Simulation summary

At the r2SCAN level, B8O (Pm) shows a specific heat at constant volume at 298 K of 0.904 J/(g K). According to r2SCAN, lead aluminate (PbAl2O4) (Ama2) has a specific heat at constant volume at 298 K of 0.379 J/(g K). According to r2SCAN, SrMg2Ga2N4 (Cm) has a specific heat at constant volume at 298 K of 0.515 J/(g K). At the r²SCAN+rVV10 level, InGa2As3 (Cc) shows a specific heat at constant volume at 298 K of 0.292 J/(g K). At the r2SCAN level, AgGeF5 (C2/c) shows a specific heat at constant volume at 298 K of 0.521 J/(g K). At the r²SCAN+rVV10 level, Al2SiTe (I-42d) shows a specific heat at constant volume at 298 K of 0.418 J/(g K). At the r2SCAN level, LaY(AsO4)2 (I-4) shows a specific heat at constant volume at 298 K of 0.436 J/(g K). At the r2SCAN level, KYO2 (R-3m) shows a specific heat at constant volume at 298 K of 0.535 J/(g K).